formula, space group, case, theory, remark, result
aqueous [SbOF2(OH)3]²⁻ ion, -, "octahedral, spin multiplicity 1", ωB97M-V/SMD//B3LYP-D4 with no outer waters, -, HOMO energy -9.537 eV; LUMO energy (may be a diffuse state) 0.528 eV; continuum solvation energy -923.4 kJ mol⁻¹; electric dipole moment with respect to the center of mass 4.81 D
4H-SiC, -, "As dopant on a Si site complexed with a F interstitial defect, lowest-energy configuration for each charge state", DD-r2SCAN, the pair may not be bound; not checked against measurements, "minimum principal component of the elastic dipole tensor, charge state +2, Fermi level at the valence band maximum (positive for expansion) 11.5 eV; middle of the three eigenvalues of the elastic dipole P, charge state q = +2, Fermi level pinned at the VBM, P > 0 for expansion 11.9 eV; largest elastic dipole eigenvalue at charge +2, Fermi energy at the valence-band maximum (positive if the lattice expands) 28.8 eV"
"atomic F adsorbed on fluorinated anatase TiO2(001), with 4.7 terminal F per nm²", -, adsorbate density 0.78 nm^-2, HSE06-D3//r2SCAN+rVV10, "not checked against measurements; distant slab atoms move, so it may depend on the cell's size; the real surface's reconstruction is left out", "adsorption energy, defined as E(adsorbate/surface) − E(surface) − E(free adsorbate) -1.61 eV; adsorption energy using one-half the total energy of free F2 as the zero -0.83 eV"
gas-phase dissociative electron attachment e⁻ + Mg(OMe) → Mg + OCH3⁻, -, -, PBE0-D3(BJ)//ωB97X-D3(BJ), not checked against measurements, thermochemical onset at 0 K 1.01 eV
phosphosilicate glass with one P to eight Si (modelled as Si32P4O74), -, "reaction Si-O + H2O → Si-OH + H-O of one molecule with one Si-O bond, at one 1.62 Å bond picked as typical, with the attacked Si bonded to 4 O, and the leaving O to 2 Si at an angle of 148° to the bond", r2SCAN on r2SCAN+rVV10 geometries, not checked against measurements; the glass is a bond-switching model, energy of the pre-reaction complex relative to the gas-phase molecule and the bare glass -0.05 eV
*NH3 → *NH2 + *H over Ru(0001), -, -, optB88-vdW//rev-vdW-DF2, not checked against measurements, "reaction energy relative to isolated adsorbed species, without coadsorbate interactions -0.12 eV"
Ge-substituted brookite TiO2 (3 Ge replacing Ti per 8 formula units), -, "single SQS, zero stress, space group P1", r2SCAN+rVV10, not checked against measurements; the brookite cell's phonons weren't tested, "shortest crystallographic axis length 5.104 Å; middle lattice parameter 5.362 Å; largest of the lattice constants a, b and c 9.025 Å; cell volume per formula unit 30.87 Å³; maximum deviation of the atoms from their ideal crystallographic positions 0.12 Å"
orthorhombic TiSi2, Fddd, "C54 cell with b < a < c, [100] tension with full relaxation of lateral and shear stresses", DFT (r2SCAN), -, "ε_trans (⊥ load, ⊥ [010]) at ε_axial = +1% 0.0 %; ε_trans (⊥ load, ⊥ [010]) at ε_axial = +2.5% -0.1 %; ε_trans (⊥ load, ⊥ [010]) at ε_axial = +5% -0.1 %; ε_trans (⊥ load, ⊥ [010]) at ε_axial = +7.5% -0.2 %; ε_trans (⊥ load, ⊥ [010]) at ε_axial = +8.8% -0.2 %; ε_trans (⊥ load, ⊥ [010]) at ε_axial = +10% -0.2 %"
gas-phase reaction [InH2Me]2 → 2 InH2Me, -, -, r2SCAN-D4//PBE0-D3(BJ), not checked against measurements, dissociation enthalpy (T = 298 K) 104.5 kJ mol⁻¹
a free-standing (101) film of 8 cation layers cut from non-polar orthorhombic (Pbcn) ZrO2, -, "indexed on a 5.0 × 5.6 × 5.2 Å cell, with 3 H2O taken up on each face per 41 Å² cell", r2SCAN+rVV10, not checked against measurements; the Pbcn crystal isn't quite a minimum, "⟨q_Bader⟩ of cations in cation layer 1 (surface layer = 1, average of both faces) 2.68 e; ⟨q_Bader⟩ of cations in cation layer 2 (surface layer = 1, average of both faces) 2.69 e; ⟨q_Bader⟩ of cations in cation layer 3 (surface layer = 1, average of both faces) 2.68 e; ⟨q_Bader⟩ of cations in cation layer 4 (surface layer = 1, average of both faces) 2.68 e"
Zr(N(CH3)2)2Cp adsorbed on Si-terminated ZrSi2(021) (axes c < a < b), -, -, rev-vdW-DF2, -, closest Zr(ads)–Si(surf) contact 2.86 Å; shortest Zr_ads–Zr_surf distance 3.39 Å; closest N(ads)–Zr(surf) contact 2.44 Å; Zr-N bond length of the adsorbed species 2.30 Å; d_max(C-N) within the adsorbate 1.48 Å; d_max(Zr-C) within the adsorbate 2.56 Å
H interstitial near where pseudomorphic Al0.5Ga0.5N meets the (0001) face of GaN, -, "2.4 Å into the Al0.5Ga0.5N from interface 1, the Ga face, (0001), of GaN against Al0.5Ga0.5N, bonded to 1 N at charge +1, bonded to 2 Al + 1 Ga at charge -1, Fermi level at the VBM of GaN, against H2 molecules", DFT (r2SCAN), one site in one model; its depth differs with its charge; not checked against measurements, "ΔEf, charge state +1 -0.07 eV"